Q: What does RPBE give for alpha-WB?
A: The unit-cell edge length a is 3.1558 Å and the lattice parameter c is 17.0566 Å.
Measurements on WB (I41/amd) find a = 3.115, c = 16.92 Å (α-MoB type, tetragonal).

Q: What does ωB97M-V/SMD//B3LYP-D4 with no outer waters and a literature proton hydration energy give for the formation of [Fe(C6H5O7)(OH)(H2O)2]²⁻(aq) and H⁺(aq) from [Fe(C6H5O7)(H2O)3]⁻(aq) (ligand, in any protonation state: citrate) (remark: this method missed its lab check; the method's mean absolute error on like measurements is 4.1 log units)?
A: The pKa value at 25 °C is 9.7 and the standard free energy of reaction (ΔG°_r, 25 °C) is 55.1 kJ mol⁻¹.

Q: What does HSE06 give for a nitrogen dangling bond with three Ga neighbours plus an added F atom, near the interface of SiO2 grown on the polar faces of Al0.25Ga0.75N (at a depth of 1.1 Å in Al0.25Ga0.75N, measured from interface 2 between its N face (000-1) and SiO2) (remark: one site in one model; the passivant doesn't stay bonded at the defect; the defect moves or rebonds away from this site)?
A: The spin-only total magnetic moment of the supercell, charge state -2 is 0.00 μ_B, the nearest-neighbour distance of the F atom (F–Si), q = -2 is 1.773 Å and the IAO charge of the F atom, charge state -2 is -0.52 e.

Task: estimate the harmonic transition-state theory on rev-vdW-DF2 result for the reaction Rh(cod)(Cp)* → Rh(cod)* + (Cp)* on Rh(211) precovered with 7.9 NH per nm² (1.78 nm² cell, cod: 1,5-cyclooctadiene) (remark: this method missed its lab check on clean surfaces' barriers; may be too fast, as any rise to the separated fragments isn't counted).
Answer: decadic logarithm of the forward rate coefficient in s⁻¹ at 200 °C -9.9, decadic logarithm of the forward rate coefficient in s⁻¹ at 300 °C -6.1, decadic logarithm of the forward rate coefficient in s⁻¹ at 400 °C -3.4 and log10(s_r) at 300 °C, with s_r the reactive sticking coefficient without blocking by the layer -15.6

Task: estimate the harmonic transition-state theory on r²SCAN+rVV10//rev-vdW-DF2 result for cyclo[CH(SiCl3)CHCHCHCH]* ⟶ (Cp)* + SiCl3* on Ti5Si3(0001) with mixed Si/Ti termination (remark: the same calculation in rev-vdW-DF2 missed its lab check on barriers; run without spin, with rev-vdW-DF2's change with spin added; the program warned about an electronic state; only an estimate, as no saddle converged; further bonds break past the saddle).
Answer: decadic logarithm of the forward rate coefficient in s⁻¹ at 200 °C 7.1, decadic logarithm of the forward rate coefficient in s⁻¹ at 300 °C 8.2, decadic logarithm of the forward rate coefficient in s⁻¹ at 400 °C 9.1, log10 of the backward rate constant in site⁻¹ s⁻¹ at 300 °C and unit coverages -14.0 and log10 of the reactive sticking coefficient at 300 °C 0.0

Task: estimate the PBEsol result for HfB2 (P6/mmm) (AlB2-type crystal, [1-100] shear loading on (0001), cell otherwise free to relax).
Answer: true shear stress at a shear strain of 1.4% 3.87 GPa, true shear stress at a shear strain of 3.5% 9.61 GPa, true shear stress at a shear strain of 7% 18.7 GPa, true shear stress at a shear strain of 10.5% 26.9 GPa, true shear stress at a shear strain of 14% 33.8 GPa and true shear stress at a shear strain of 17.5% 39.1 GPa

Q: What does r2SCAN give for Ca solute at the CSL-matched Cu(111)‖Ru(0001) interface (substitution at the Cu site under greatest compression, one solute per 0.72 nm², 13:12 surface-cell ratio, relative rotation 16.1°, Ru under -2.7% and -2.7% strain) (remark: not checked against measurements; an idealized interface, with no sites tried inside the Ru)?
A: The solute segregation energy, referenced to a substitutional site in bulk Cu (negative values favour segregation) is 0.11 eV.

Q: What does DD-PBE0 on HSE06 geometries give for the aluminum-titanium pair (Al_{Hf}–Ti_{Hf}) in HfO2 (Pca2_1) (charge 0, spin 1/2, about C1 symmetry, nucleus: Hf with 7 O at 2.05 to 2.29 Å, 3.57 Å from the atom with the most spin) (remark: a lower, rearranged state exists; the electron may be partly the host's own; the isotropic part lacks core polarization)?
A: The isotropic hyperfine coupling constant of ¹⁷⁷Hf is -7.67 MHz and the ¹⁷⁷Hf anisotropic hyperfine parameter b (A∥ = a + 2b) is 0.36 MHz.